First-principles data

crystal  space group  system  theory  result
HfTaS3Se  P3m1  neutral H interstitial, 24-atom cell  rev-vdW-DF2  DOS near E_F (about ±0.4 eV) 0.317 states/eV per atom
HfPtTe4  C2/m  -  r2SCAN+rVV10  DOS near E_F (about ±0.4 eV) 0.364 states/eV per atom
ScSe (scandium monoselenide)  I4/mmm  I incorporated on the Se sublattice (ISe), doped at 1 in 16, biaxially strained by -1.6% in the (001) plane  PBE  DOS near E_F (about ±0.4 eV) 0.618 states/eV per atom
HfWTi2O8  Pmm2  vanadium incorporated on the Ti sublattice (site 1 of 2), 1 out of 4  WC  DOS near E_F (about ±0.4 eV) 0.413 states/eV per atom; spin polarization P close to the Fermi level 18.10 %; total magnetic moment per cell 1.952 μB; largest single-site spin moment (m_max) 1.478 μB
Ga5N2P2As  R3m  -  TPSS  DOS near E_F (about ±0.4 eV) 0.068 states/eV per atom
WMoB  P3m1  neutral interstitial B (B_{i}), 27 atoms per supercell  r2SCAN  DOS near E_F (about ±0.4 eV) 0.394 states/eV per atom
LiHg3  P63/mmc  Cu incorporated on the Li sublattice (CuLi), doped at 1 in 6, biaxially strained by +1.2% in the (0001) plane  optB88-vdW  DOS near E_F (about ±0.4 eV) 0.259 states/eV per atom
TiSi (titanium monosilicide)  Cmmm  -  PBEsol  DOS near E_F (about ±0.4 eV) 0.598 states/eV per atom